Calculated properties

yttrium interstitial in amorphous Cu50Zr50 (seeded in the largest open-volume sites and relaxed, site-averaged) was studied in r2SCAN (remark: not checked against measurements; a learned potential made the glass; some hops end in hardly any well), where its solution energy at the transition state of the lowest-barrier hop (bulk Y reference) equals 2.53 eV. platinum interstitial in amorphous TiB2 (seeded in the largest open-volume sites and relaxed, site-averaged) was studied in r2SCAN (remark: this method missed its lab check; a learned potential made the glass; the glass settled further at some sites; an estimate, as the glass settled further at some sites; single hops understate the barrier to diffusion), where its solution energy at the transition state of the lowest-barrier hop (bulk Pt reference) equals 1.47 eV. platinum interstitial in amorphous Ru50Ti50 (seeded in the largest open-volume sites and relaxed, site-averaged) was studied in PBEsol on r2SCAN geometries (remark: not checked against measurements; a learned potential made the glass), where its solution energy at the transition state of the lowest-barrier hop (bulk Pt reference) equals 0.32 eV. an extra Sb atom in amorphous TiB2 (relaxed from the largest voids, mean over sites) was studied in PBEsol on r2SCAN geometries (remark: the same calculation in r2SCAN missed its lab check; a learned potential made the glass; an estimate, as the glass settled further at some sites; the glass settled further at some sites; other atoms move most in some hops; single hops understate the barrier to diffusion), where its solution energy at the transition state of the lowest-barrier hop (bulk Sb reference) equals 4.96 eV.